DFT results

With r2SCAN on r2SCAN+rVV10 geometries, we obtain for the reaction Si-CH3 + HCl → Si-Cl + CH4 of one molecule with one Si-CH3 bond in amorphous carbon-doped silicon oxide (SiCOH) with a methyl/Si molar ratio of two thirds (represented by Si27C18O45H54) (at a typical Si–C linkage of 1.85 Å, target Si bonded to 3 O and 1 C, leaving C to 3 H and 1 Si, with Si–C–X angles of 108°, 112° and 113°) (remark: the same calculation in r2SCAN+rVV10 missed its lab check on reaction energies; the glass is a bond-switching model) a ΔE_rxn (vs. free molecule + empty glass, by-product removed to the gas phase, negative = favourable) of -1.09 eV.